Simulation summary

Al-doped Σ3 (112)[1-10] symmetric tilt grain boundary of fcc Rh, replacing Rh, 5.65 solute atoms per nm² by r2SCAN meta-GGA => minimum Al-Rh distance 2.50 Å, d_min(Al-Al) 2.69 Å, QTAIM (Bader) atomic charge of the Al solute 2.15 e, change in grain boundary normal expansion with respect to the clean boundary -0.08 Å